DFT results

monoclinic Mg₆SeSTe₄ (#8); LAK (remark: doubtful: it includes the strain energy of another functional's geometry); enthalpy of mixing ΔH_mix from the C2/m end members Mg₃SeTe₂ and Mg₃STe₂: 1.062 meV per atom